compound & space group & case & method & remark & result \\
\hline
2H-WSe2 & P63/mmc & Mg on W's site & DD-RSH-CAM & - & transition level ε(0/-1) measured from the VBM 0.34 eV; transition level ε(0/-1) measured down from the CBM 1.17 eV; transition level ε(-1/-2) measured from the VBM 1.10 eV; transition level ε(-1/-2) measured down from the CBM 0.41 eV \\
skutterudite CoP3 & - & - & optB88-vdW//rev-vdW-DF2 & not checked against measurements & ΔGf(200 °C) in the harmonic approximation, relative to solid Co and black P -0.464 eV atom⁻¹; ΔGf(300 °C) in the harmonic approximation, relative to solid Co and black P -0.456 eV atom⁻¹; ΔGf(400 °C) in the harmonic approximation, relative to solid Co and black P -0.449 eV atom⁻¹ \\
short-circuited CoAl/BaTiO3/CoAl (001) heterostructure with Co-terminated CoAl and with BaTiO3 in the tetragonal P4mm phase & - & 17 cation planes thick, ending in BaO, CsCl-type CoAl strained to fit the film, abrupt single-domain model & PBEsol on r2SCAN+rVV10 geometries & the same calculation in HSE06 missed its lab check; sensitive to spin; carriers spilled into the film in r2SCAN+rVV10, so barriers and fields reflect a pinned band edge, not the interface & Φn (P pointing away from the interface) 0.41 eV; electron barrier Φe at the interface with positive bound polarization charge -0.20 eV; hole barrier height for polarization directed away from the interface 1.40 eV; p-type SBH (polarization into the interface) 2.01 eV \\
amorphous In-Ga-Zn-O (In:Ga:Zn = 2:1:2) & - & Ga atom (bonded to 4 O; 3.34 Å from the defect) at an O vacancy holding two H (charge 0; as two H on metals; the missing O was bonded to 3 In and 1 Ga; nearest metals Ga at 1.9 Å, In at 2.3 Å, In at 2.6 Å, In at 2.6 Å and Ga at 3.3 Å) & DFT-r2SCAN & not checked against measurements; a learned potential made the glass; with the core hole its sign may differ & initial-state contribution to the Ga 1s binding energy shift from the average over Ga atoms in the defect-free film -0.04 eV; initial-state Ga 1s core-level shift (CLS) from the same atom's binding energy in the pristine structure 0.10 eV \\
gas-phase ligand-exchange reaction ScCl3 + BH3 → ScHCl2 + BH2Cl & - & - & ωB97M-V//ωB97X-D3(BJ) & not checked against measurements & heat of reaction ΔH at 298 K 115.5 kJ/mol; ΔGr at 1 bar and 100 °C 105.7 kJ/mol; ΔGr at 1 bar and 200 °C 102.7 kJ/mol; ΔGr at 1 bar and 300 °C 99.5 kJ/mol; ΔGr at 1 bar and 400 °C 96.2 kJ/mol \\
gas-phase dissociative ionization e⁻ + AlMe2(OH2) → AlMe(OH2) + CH3⁺ + 2 e⁻ & - & - & B2GP-PLYP-D3(BJ)//ωB97X-D3(BJ) & not checked against measurements & thermochemical threshold at 0 K 11.85 eV \\
cubic Y2O3 & Ia-3 & v(O), net spin 1 μB at charge +1 and 0 μB at charge 0 & DFT-r2SCAN & such energies were too low in their lab check & vertical photoluminescence energy for electron capture at charge +1 0.50 eV; Franck-Condon photoionization energy for electron release from charge 0 1.93 eV \\
amorphous Si3N4 with 4.3 NH2 and 4.3 NH per nm² & - & reaction PH2(tBu) → C4H10P* + H* (by P-H scission, with the H going to the surface's N, opening one of the surface's Si-N bonds; PH2(tBu) = (tert-butyl)phosphine), 1.16 nm² cell, gas at 10 Pa & transition-state theory on HSE06-D3(BJ)//r2SCAN+rVV10 & r2SCAN+rVV10 missed its lab check on sticking probabilities; its edge-sharing tetrahedra may be unusually reactive; one patch of a glass that a learned potential made; the product can fall back, so it assumes a further step that takes 1 s; the slab has a lower form & base-10 logarithm of the per-site net rate in s⁻¹ at 150 °C, assuming no competing reactions -17.4; base-10 logarithm of the per-site net rate in s⁻¹ at 250 °C, assuming no competing reactions -16.7; base-10 logarithm of the per-site net rate in s⁻¹ at 350 °C, assuming no competing reactions -16.2; base-10 logarithm of the per-site net rate in s⁻¹ at 450 °C, assuming no competing reactions -15.8 \\
Br transfer from adsorbed SiBrI to the Si/Ti-terminated C54-TiSi2(131) surface (unit cell with a < b < c) to give SiI* and Br* & - & - & harmonic transition-state theory on optB88-vdW//rev-vdW-DF2 & the same calculation in rev-vdW-DF2 missed its lab check on barriers; a bond is so stretched that an adsorbate may be little more than its pieces; the barrier may be far too high, as the path may not begin at the reactant's lowest pose; the saddle is mainly another motion than the bond's breaking & log10 k_fwd (s⁻¹) at 200 °C 4.0; log10 k_fwd (s⁻¹) at 300 °C 5.5; log10 k_fwd (s⁻¹) at 400 °C 6.6 \\
amorphous Si4O5N2 & - & reaction Si-O + HF → Si-F + H-O of one molecule with one Si-O bond, at one 1.64 Å bond picked for a low transition state, with the attacked Si bonded to 3 O and 1 N, and the leaving O to 2 Si at an angle of 125° to the bond & rev-vdW-DF2 on r2SCAN+rVV10 geometries & not checked against measurements; a learned potential made the glass & energy of the pre-reaction complex relative to the gas-phase molecule and the bare glass -0.22 eV \\
Mn_6/ML-MoS2 (ML = monolayer) & - & unreacted with the surface & DFT-PBEsol & the same calculation in r2SCAN+rVV10 missed its lab check & energy of the heaped or upright form less the flat-lying form -1.64 eV \\
an isolated pair of neutral N and Ne atoms & - & lowest electronic state found, relative to the separate atoms & scalar-relativistic LDA & not checked against measurements & two-body interaction energy at 0.7 Å separation 59.23 eV; two-body interaction energy at 0.8 Å separation 34.29 eV; two-body interaction energy at 0.9 Å separation 20.77 eV; two-body interaction energy at 1 Å separation 13.29 eV; two-body interaction energy at 1.1 Å separation 9.018 eV; two-body interaction energy at 1.2 Å separation 6.478 eV \\